Calculated properties

compound & symmetry & case & theory & remark & result \\
\hline
the aqueous cleavage of the Si-O bond of Si(OSiH3)2(OH)-OSiH3 (a cluster model of SiO2) by HF with HCl & - & 3 further explicit waters, etchant at 1 mol/L, its parts already together, associative path & ωB97M-V/SMD//B3LYP-D4 & this method missed its lab check & electronic part (gas phase) of the Gibbs activation barrier at 25 °C -23.7 kJ/mol; ΔΔG‡_solv (continuum model, 25 °C) 15.1 kJ/mol; zero-point vibrational energy (ZPVE) contribution to the Gibbs energy of activation at 25 °C 11.4 kJ/mol; thermal enthalpy contribution to the Gibbs free energy of activation at 25 °C -1.9 kJ/mol; entropy term (-TΔS) of the free energy barrier at 25 °C 61.8 kJ/mol \\
alpha-aluminum oxide & - & F$_{\mathrm{O}}$-Va$_{\mathrm{Al}}$, charge -1, spin 1/2, about C1 symmetry, nucleus: Al with 6 O at 1.82 to 2.01 Å, 1.87 Å from the atom with the most spin & r2SCAN on HSE06 geometries & the isotropic part lacks core polarization & ²⁷Al isotropic hyperfine coupling constant -18.9 MHz; axial hyperfine coupling constant b of ²⁷Al with A∥ = a + 2b 1.00 MHz \\
clean (110) surface of molybdenum & - & H2O adsorbed on a full inhibitor layer of acetic acid (bound by AcOH → C2H3O* + O* + ½ H2; 3.9 per nm²), 1.54 nm² periodic slab model & r2SCAN+rVV10 & this method missed its lab check on layers' densities and losses & energy change on adsorption of the intact molecule (negative if bound) -0.52 eV \\
surface reaction WOCl$_4$* + Zn* ⟶ WOCl$_3$* + ZnCl* on the W(110) slab & - & - & r2SCAN+rVV10//rev-vdW-DF2 & this method puts whole depositions too far uphill & reaction energy relative to isolated adsorbed species, without coadsorbate interactions -0.69 eV \\
gas-phase reaction IrF6 → IrF5 + F & - & - & a collision-limit estimate on ωB97M-V//PBE0-D3(BJ) with Lindemann falloff & not checked against measurements & upper bound on the rate constant as log10(k/s⁻¹), 300 °C, 100 Pa N$_2$ -7.4 \\
underdense amorphous InGaZnO$_4$ of density 4.75 g/cm³ & - & O atom (bonded to 1 In and 2 Zn; 3.03 Å from the defect) at an O vacancy holding one H (charge +1; as H on metal; the missing O was bonded to 2 In and 1 Zn; nearest metals In at 2.1 Å, Zn at 2.5 Å, In at 2.6 Å, Zn at 2.9 Å and Zn at 3.7 Å) & LAK on r2SCAN geometries & such values missed their lab check; a learned potential made the glass & NQCC C_Q for ¹⁷O 4.75 MHz \\
gas-phase reaction Ga(thd) → Ga + thd & - & thd: 2,2,6,6-tetramethyl-3,5-heptanedionato & PBE0-D3(BJ) & - & Ga-O bond length to the leaving ligand in the reactant 2.022 Å; total WMBO to the leaving ligand 1.02; net Bader charge on the leaving group in the reactant -0.74 e; vertical bond dissociation energy, electronic energy only 480 kJ/mol \\
Mg substituting for Ru at the Σ3 (112)[1-10] symmetric tilt grain boundary in CsCl-type RuAl & - & substituting for Ru 1.3 Å from the boundary plane, one solute atom per 0.87 nm² & r2SCAN & not checked against measurements; the host has moments that may be an artifact & impurity segregation energy with respect to a substitutional lattice site in bulk RuAl (negative if bound) -0.42 eV \\
interstitial N in the subsurface of Si-terminated ZrSi$_2$(021) & - & axes c < a < b, 1.6 N atoms/nm², most stable site up to 2.58 Å deep & rev-vdW-DF2 & a host atom moved far off its site & maximum relaxation distance of any host atom 1.41 Å; host-lattice strain energy 1.71 eV \\
gas-phase reaction AlCl2(NCO) → AlCl2 + NCO & - & - & PBE0-D3(BJ) & - & Al-N bond length to the leaving ligand in the reactant 1.741 Å; total WMBO to the leaving ligand 0.75; inverse compliance constant of the breaking bond 417 N/m; net Bader charge on the leaving group in the reactant -0.84 e; vertical bond dissociation energy, electronic energy only 501 kJ/mol \\
one Ir atom on suspended single-layer 1H-MoSe$_2$ with a vacancy cluster of one Mo plus its six nearest-neighbour Se atoms & - & as adsorbed, periodic sheet model with 74 atoms & HSE06+rVV10 on r2SCAN+rVV10 geometries & - & HOMO energy referenced to vacuum at the atom-bearing face -5.68 eV; LUMO energy relative to the vacuum level on the atom's side -4.90 eV \\
gas-phase dissociative electron attachment e⁻ + Ru(EtCp)Me(CO) → RuMe(CO) + EtCp⁻ & - & - & PBE0-D3(BJ)//ωB97X-D3(BJ) & not checked against measurements & thermochemical threshold E$_{th}$(0 K) 2.06 eV \\
θ-CuAl$_2$ (101)[010] STGB containing Mo substituted for Cu & - & segregant areal density 1.08 nm^-2 & PBEsol & not checked against measurements; a lower structure of the clean boundary exists; the functionals disagree on the sign & segregation energy at the most favourable site relative to the corresponding bulk CuAl$_2$ site, negative if bound 0.15 eV \\
the gas-phase dissociative electron attachment e⁻ + GaCl(NH2)2 → GaCl(NH2) + NH2⁻ & - & - & ωB97M-V//ωB97X-D3(BJ) & not checked against measurements & thermochemical threshold E$_{th}$(0 K) 3.09 eV \\
gaseous TaMe2 & - & name: dimethyltantalum & ωB97M-V//ωB97X-D3(BJ) & - & E(cation//cation) − E(cation//neutral) -0.20 eV \\
α-cristobalite SiO2(101) with 4.9 single silanols per nm² & - & reaction O-Sn(NMe2)3* → O-SnH(NMe2)2* + MeN=CH2 (β-hydride elimination; following O-H* + Sn(NMe2)4 → O-Sn(NMe2)3* + HNMe2; the grafted Sn is bonded to one O of the surface), 1.63 nm² cell & RPBE//r2SCAN+rVV10 & not checked against measurements & activation barrier 2.23 eV \\
an isolated pair of neutral Nb and Ta atoms & - & lowest electronic state found, spin-unrestricted & scalar-relativistic ωB97M-V & unlike r2SCAN's & difference between the numbers of majority- and minority-spin electrons at 1.6 Å 0.00; difference between the numbers of majority- and minority-spin electrons at 2 Å 2 \\
amorphous InGaZnO_x (In/Ga/Zn molar ratio 2/3/1) & - & O atom (bonded to 1 Ga and 3 Zn; 3.22 Å from the defect) at an O vacancy holding one H (charge +1; as H on metal; the missing O was bonded to 1 In, 2 Ga and 1 Zn; nearest metals Ga at 2.0 Å, Ga at 2.2 Å, Zn at 2.2 Å, In at 2.6 Å and Ga at 2.9 Å) & r2SCAN & not checked against measurements; a learned potential made the glass; includes a lasting rearrangement of the glass; without the cell's charged background, about 0.2 eV higher per unit of positive charge; with the core hole its sign may differ & O 1s binding energy shift in the initial-state approximation, relative to the O mean in the pristine film 0.71 eV; initial-state O 1s core-level binding energy shift relative to the same atom in the defect-free structure 0.10 eV \\
gaseous InF & - & name: indium monofluoride & binary-encounter-Bethe (BEB) theory on Hartree-Fock orbitals with an ωB97M-V threshold & not checked against measurements & rate coefficient for ionization by electron impact (Maxwell–Boltzmann distribution, k_BT_e = 2 eV) 1.4e-16 m³/s; rate coefficient for ionization by electron impact (Maxwell–Boltzmann distribution, k_BT_e = 3 eV) 1e-15 m³/s; rate coefficient for ionization by electron impact (Maxwell–Boltzmann distribution, k_BT_e = 5 eV) 6.2e-15 m³/s; rate coefficient for ionization by electron impact (Maxwell–Boltzmann distribution, k_BT_e = 10 eV) 3.1e-14 m³/s \\
gas-phase reaction MoF → Mo + F & - & - & r2SCAN-D4//PBE0-D3(BJ) & - & BDE at 298 K 468.5 kJ/mol \\
pristine TiN(100) & - & reaction [C2H6N]* + RuCp2 → C5H5* + [C2H6N]Ru(C5H5) (RuCp2 = bis(cyclopentadienyl)ruthenium) at a full inhibitor layer of bis(dimethylamino)dimethylsilane (bound by SiMe2(NMe2)2 → SiC4H12N* + C2H6N*; 1.1 per nm²), 1.78 nm² periodic slab model & r2SCAN+rVV10 & not checked against measurements; a structure isn't fully relaxed; from a constrained structure, not a true saddle; its electronic state is in doubt & activation barrier relative to the adsorbed state 3.59 eV \\
oxygen interstitial (O_i) in amorphous Ga-Zn oxide with Ga:Zn = 5:1 & - & at a site where it rests at charge 0 as a peroxide ion, with O bonded to Ga at 1.90 Å, Ga at 2.23 Å, Zn at 2.36 Å, and O bonded to Ga at 1.96 Å, Ga at 2.08 Å, Fermi level at the conduction band minimum, against ½O2 & HISS & a learned potential made the glass; not checked against measurements, and a related check on crystals missed; one site in one model & E^f (q = 0) 1.14 eV; E^f (q = -2) -3.39 eV \\
extra Co atom in OSG (SiCOH) with a methyl group on every Si & - & charge state q = 0, arithmetic mean over cells & DD-PBE0 on r2SCAN geometries & not checked against measurements; the glass is a bond-switching model; charge or spin leaves the guest in some cells; an electronic state is unsure; a lower path may be missing; a saddle is unconfirmed & energy barrier to migrate 10 Å from the most stable site 2.48 eV \\
amorphous In-Zn oxide (In:Zn = 1:1) & - & Zn atom (bonded to 4 O at 1.92 to 2.04 Å), defect-free, quenched sample 2 & r2SCAN with semicore states & such values missed their lab check; a learned potential made the glass & ⁶⁷Zn C_Q 21.8 MHz \\
isolated Mo adatom on Cu(111) whose top layer contains Ga at a fraction of 1/4 & - & - & r2SCAN+rVV10 & the added element's arrangement is assumed & nearest-neighbor Cu distance at the lowest-energy site 2.54 Å; adatom z coordinate at its ground-state site, with the clean surface's topmost atom at z = 0 1.91 Å; net atomic charge from Bader analysis at the most stable site 0.41 e; unsigned Hirshfeld spin moment of the adatom in its ground-state adsorption site 4.10 μB \\
Al3Ti & I4/mmm & Ru on Al's site, the 4d Al site, D022 structure & r2SCAN + defect scattering theory & not checked against measurements & Δρ$_0$,avg/c in the dilute limit 45.9 μΩ cm per at.%; dρ_0,a/dc (c → 0) 43.7 μΩ cm per at.%; specific residual resistivity along the c axis (dilute limit) 50.1 μΩ cm per at.% \\
the reaction NH2* + O* → NH* + OH* on Ru(0001) & - & - & rev-vdW-DF2 & not checked against measurements & reaction energy relative to isolated adsorbed species, without coadsorbate interactions 0.05 eV \\
gas-phase reaction Li(mmp) → Li + mmp & - & mmp: 1-methoxy-2-methyl-2-propoxo & a collision-limit estimate on CCSD(T)//PBE0-D3(BJ) & not checked against measurements & maximum possible log10 k∞ at 200 °C, k∞ in s⁻¹ -30.3; maximum possible log10 k∞ at 300 °C, k∞ in s⁻¹ -22.1; maximum possible log10 k∞ at 400 °C, k∞ in s⁻¹ -16.3 \\
4H-silicon carbide & - & C$_{\mathrm{i}}$-O$_{\mathrm{i}}$, 4H polytype, charge 0, C1 symmetry, local vibrational mode: the 2nd highest of 6 & r2SCAN & - & fractional contribution to the mode kinetic energy from a C neighbour 1.48 Å away from the O of the defect 0.44; fractional contribution of the defect's carbon atom to the kinetic energy of the mode 0.25; fractional contribution of the defect's oxygen atom to the kinetic energy of the mode 0.20; fractional contribution to the mode kinetic energy from a Si neighbour 1.72 Å away from the C of the defect 0.03; angle between the c axis and the displacement of the defect C atom 81 deg \\
gas-phase reaction Ta(CH3O)5 → Ta(CH3O)4 + CH3O & - & - & r2SCAN-D4//PBE0-D3(BJ) & not checked against measurements & molar enthalpy of reaction at 298 K 409.7 kJ/mol \\
monoclinic HfO2(001) between Ti3AlC(001) electrodes & - & O atom (bonded to 1 Al at 1.90 Å, 2 Hf at 2.05 to 2.17 Å and 1 Ti at 2.33 Å; 1.6 Å into the monoclinic HfO2(001) from the electrode's outer plane) in a stack & PBEsol ΔSCF on r2SCAN geometries & atoms' shifts narrowly missed their lab check; one small model of the interface; the stack's own moments are left out; the oxide's binding energies are probably too high & E$_B$(O 1s) relative to E$_F$, calibrated to one measured peak 531.67 eV \\
LiRh$_2$Ge & Fm$\bar{3}$m & after r2SCAN structural relaxation & r2SCAN & - & Fermi velocity averaged over the Fermi surface 8.94 ×10⁵ m/s \\